Computed values

We ran LAK on r2SCAN geometries on an O atom (neighbours Ga at 1.85 Å (which has 3 O), Ga at 1.90 Å (4 O), Zn at 2.07 Å (4 O); 3.34 Å from the defect) at an O vacancy holding one H (charge 0; as H on metal; the missing O was bonded to 2 In, 1 Ga and 1 Zn; nearest metals In at 1.9 Å, In at 2.5 Å, Zn at 2.6 Å, Ga at 2.9 Å and Zn at 3.4 Å) in amorphous InGaZnO4 with a low mass density of 4.75 g cm⁻³ (remark: not checked against measurements; a learned potential made the glass; it may ionize in a larger cell; this form is never the stable one in HSE06) and found that its oxygen-17 isotropic hyperfine coupling (HFC) is -90.0 MHz, its smallest-magnitude principal component of the oxygen-17 hyperfine interaction is -81.0 MHz, its principal ¹⁷O hyperfine coupling constant of intermediate magnitude is -81.0 MHz and its principal ¹⁷O hyperfine coupling constant of largest magnitude is -108 MHz.